Computed values

Q: What does r²SCAN give for WO3 (Im-3)?
A: The theoretical band gap E_g is 1.29 eV.
In the lab, WO3 (P21/c) shows a band gap of 2.76 eV.

Task: estimate the DSH result for ordered CaZnSe0.5S1.5 (C2).
Answer: theoretical band gap E_g 3.87 eV

Task: estimate the BLYP result for Sc3Ni2Hg (P4/mmm).
Answer: theoretical band gap E_g 0.00 eV

Task: estimate the GW (G0W0@r2SCAN) result for GaAl4N5 (Immm) (at 9 GPa).
Answer: theoretical band gap E_g 5.23 eV

Q: What does GW (G0W0@PBE) give for MgAgAs-type TiPtGe ((110)-plane biaxial strain: -1.5%)?
A: The theoretical band gap E_g is 1.19 eV.

Task: estimate the PBEsol0 result for CoGa2Se4 (I-42m) (remark: doubtful: the step to a band edge, which was taken from another method's bands, may not hold here).
Answer: theoretical band gap E_g 2.80 eV

Q: What does RS-DDH+SOC give for Ba6S5Te (C2/m) (+6.75% shear strain between [001] and [010])?
A: The theoretical band gap E_g is 3.10 eV.

Q: What does HSE06 give for PdAu2In (I-4m2)?
A: The theoretical band gap E_g is 0.00 eV.

Task: estimate the PBEsol+SOC result for Fe2Pd3Ni (C2/m).
Answer: theoretical band gap E_g 0.00 eV

Task: estimate the HSE06 result for alpha-SnSe (Pnma).
Answer: theoretical band gap E_g 1.08 eV
When SnSe (Pnma) is measured, the band gap is 0.9 eV (Pnma, indirect).

Q: What does HSEsol give for Nb2VMn (Fm-3m)?
A: The theoretical band gap E_g is 0.00 eV.

Q: What does B1WC give for MgSO4 (I-4) (uniaxially strained by -0.5% along [001])?
A: The theoretical band gap E_g is 7.45 eV.

Q: What does HSE06 give for BaIr2Ni (R-3m)?
A: The theoretical band gap E_g is 0.00 eV.

Task: estimate the HSE06 result for Pb5SnTe6 (P-3m1).
Answer: theoretical band gap E_g 0.99 eV

Task: estimate the LDA result for rock-salt CaO (Fm-3m).
Answer: theoretical band gap E_g 3.43 eV
In the lab, it shows a band gap of 6.9 eV (direct, optical).

Q: What does BLYP give for InGaAlN3 (P3m1)?
A: The theoretical band gap E_g is 0.92 eV.